According to DFT (PBEsol), a nitrogen atom occupying an oxygen lattice site (next to 2 Zr) in tetragonal Ba2HfZrO6 [P4/mmm] (1 in 18) has a net spin magnetisation per cell of 1 Bohr magnetons and a highest spin moment of any atom of 0.483 Bohr magnetons.

According to DFT (r2SCAN), a phosphorus atom occupying an oxygen lattice site (4-fold site) in A-type lanthanum oxide (16.7% P) has a net spin magnetisation per cell of 0.999 Bohr magnetons and a highest spin moment of any atom of 0.665 Bohr magnetons.